DFT results

We ran LAK on r2SCAN geometries on an O atom (bonded to 2 In and 1 Zn; 3.68 Å from the defect) at an O vacancy holding one H (charge -1; as H on metal; the missing O was bonded to 2 Ga and 1 Zn; nearest metals Ga at 1.4 Å, Ga at 1.4 Å, Zn at 1.9 Å, Ga at 3.8 Å and In at 3.8 Å) in amorphous InGaZnO4 of low density (5.24 g/cm³) (remark: such values missed their lab check; a learned potential made the glass; metals trap two of the electrons, and in HSE06 such forms are almost never as stable as charge +1) and found that its quadrupole coupling C_Q of ¹⁷O is 4.25 MHz.